titanium–niobium neutral-atom pair in isolation, lowest potential curve found, separated-atom asymptote set to zero | scalar-relativistic Hartree-Fock (remark: not checked against measurements) | interaction energy ΔE_int at 0.25 Å 9422.7 eV | interaction energy ΔE_int at 0.3 Å 6260.6 eV | interaction energy ΔE_int at 0.35 Å 4242.7 eV | interaction energy ΔE_int at 0.4 Å 2931.1 eV | interaction energy ΔE_int at 0.45 Å 2104.2 eV | interaction energy ΔE_int at 0.5 Å 1551.1 eV
coherent, periodic multilayer of rock-salt-type MgO and BeO with layers parallel to (110), 3 and 1 cation planes in turn, stress-free, space group Pm, pseudocubic axes a ≤ b, single domain at 0 K and fixed strain | DFT (LDA) (remark: not checked against measurements; r2SCAN+rVV10 misses the rise in permittivity seen in real (Be,Mg)O films) | effective dielectric permittivity across the layers for a field swing of ±1 MV/cm 8.05 | polarization change ΔP⊥ under 1 MV/cm applied normal to the layers 0.62 μC/cm² | out-of-plane ESD at 1 MV/cm 0.31 J/cm³
polar Pca2₁ ZrO2 with cation-site Gd and anion-site F fractions of 3.12% and 1.56% respectively, stress-free, one Zr31GdO63F SQS, monodomain, 1 = long axis, 3 = polarization direction with fluorite as the nonpolar reference | r2SCAN+rVV10 (remark: not checked against measurements) | stiffness coefficient C11 368 GPa | stiffness coefficient C22 382 GPa | stiffness coefficient C33 368 GPa | stiffness coefficient C23 125 GPa | stiffness coefficient C13 109 GPa | stiffness coefficient C12 145 GPa
Zn2SnO4 (space group P4122), Bi_Sn center | DFT-HSE06 (remark: a charge may not be stable; this method missed its lab check on levels) | luminescence band width at 300 K for capture of a hole by the defect with charge 0 0.68 eV
C substituting for Si at the Σ9 (221)[1-10] symmetric tilt grain boundary in fluorite CoSi2, most stable site, one solute atom per 1.27 nm² | DFT-r2SCAN | shortest C–Co interatomic distance involving the solute 1.85 Å | shortest C–Si interatomic distance involving the solute 2.05 Å | net atomic charge of the C solute (Bader) -1.33 e | V_Vor(C solute) 10.2 Å3
in-layer Te interstitial defect in free-standing ML 2H-MoTe2 | rev-vdW-DF2 | favoured charge state q for EF in the middle of the gap 0.00 e
IrAl(110)/wz-AlN(0001)/IrAl(110) stack in short circuit, ferroelectric: 8 cation layers, single domain, electrodes: CsCl-type IrAl strained to the ferroelectric, interfaces: abrupt | PBEsol on r2SCAN+rVV10 geometries (remark: the same calculation in r2SCAN+rVV10 missed its lab check; the electrode is strained by up to 5.8%; sensitive to the k-mesh; includes any change in the interface's bonding) | n-type SBH difference between polarization states (away from minus toward the electrode) -0.01 eV
bare (-111) surface of the monoclinic polymorph of ZrO2, ordered monolayer of the phosphonic acid C6H7O3P (R-PO(OH)2 → RPO3H* + H*, R = phenyl, H* on a surface anion) | BEEF-vdW on rev-vdW-DF2 geometries (remark: not checked against measurements; a small difference, which magnifies errors; at one density or more, protons moved, so the layer isn't quite the equation's product) | differential reaction energy per molecule from 2.25 to 4.51 molecules/nm² (negative = favorable) -1.2 eV